{"formula": "half-Heusler NbRuSb", "sg": "F-43m", "xc": "GW (G₀W₀@PBE)", "calculated band gap [eV]": 0.5}